DFT results

According to r2SCAN meta-GGA, an O atom (bonded to 3 In and 1 Ga; to 3 In without the defect; 2.45 Å from the defect) at an O vacancy (charge +2; the missing O was bonded to 1 In, 1 Ga and 1 Zn; nearest metals Ga at 2.1 Å, In at 2.5 Å, Zn at 2.5 Å, In at 3.3 Å and Ga at 3.4 Å) in low-density a-InGaZnO4 model with ρ = 4.75 g·cm⁻³ (remark: such values missed their lab check; a learned potential made the glass) has a ¹⁷O quadrupolar coupling constant C_Q of 2.21 MHz and an EFG asymmetry parameter η of 0.66.